Calculated properties

We ran LDA on the (0001) surface plane of Al2S3 (aluminum sulfide) (R-3c, No. 167) (thickness t = 10.9 Å) and found that its ionization energy is 7.15 eV.

We ran PBEsol on the (0001) surface of Te (P3121) (11.9 Å film) (remark: doubtful) and found that its ionization energy is 5.28 eV. When Te (P3121) is measured, the ionisation energy is 4.9 eV (photoemission threshold).

We ran MACE-MPA-0 (machine-learned potential) on Nb2TaCN2 (I4mm) and found that its heat of formation is -0.85 eV atom⁻¹.

When Si2GeC (P-4m2, No. 115) is calculated with r2SCAN (remark: doubtful: it includes the strain energy of another functional's geometry), the ΔH_mix relative to SiC (F-43m) and SiGe (F-43m) is 464.6 meV/atom.